DFT results

Compound	Space group	Method	Net magnetic moment [μB per atom]
FePt$_{2}$Sn$_{4}$	R$\bar{3}$m	DFT (r2SCAN)	0.00
Ti3AuO	Pm-3m	DFT (r2SCAN)	0.38
Fr$_{3}$EuF$_{6}$	R$\bar{3}$m	DFT (r2SCAN)	0.60
ScNpO$_{3}$	Pnma	r²SCAN+U	0.00